hydroxylated α-Al2O3(0001) slab carrying 15.3 bridging OH groups per square nanometer of surface, Si atom (in a molecule with no bond to the surface; bonded to 4 O) of intact adsorbed Si(OEt)4, surface concentration Γ = 0.73 nm⁻² | HSE06 ΔSCF on r2SCAN+rVV10 geometries (remark: its lab check passed, but had no case like this) | Si 2p3/2 binding energy (referenced to the vacuum level of the adsorbate-free surface, calibrated to one measured line): 107.09 eV
amorphous InGaO_x (In/Ga = 1/5), O atom (neighbours Ga at 1.93 Å (which has 5 O), Ga at 1.96 Å (4 O), In at 2.10 Å (6 O), In at 2.28 Å (6 O); 3.58 Å from the defect) at an O vacancy (charge +2; the missing O was bonded to 3 Ga; nearest metals Ga at 1.6 Å, Ga at 2.4 Å, Ga at 3.1 Å, In at 3.3 Å and Ga at 3.6 Å) | LAK with a full core hole on r2SCAN geometries (remark: such values missed their lab check; a learned potential made the glass; includes a lasting rearrangement of the glass) | shift in the O K-edge absorption threshold with respect to the same atom without the defect: 0.03 eV | O K-edge XANES centroid shift (same atom, with defect minus without): -0.17 eV